First-principles data

crystal	space group	case	functional	energy relative to the unstrained cell [meV/atom]	mean in-plane stress, positive in tension [GPa]
SnAuCuPd	Pmm2	-2.4% (100) biaxial strain	MACE-MPA-0 (machine-learned potential)	7.847	-3.364
SnSi₃C₄	P3m1	ε_biax = +2.25% in the (0001) plane, all other strains zero	PBE	16.91	9.718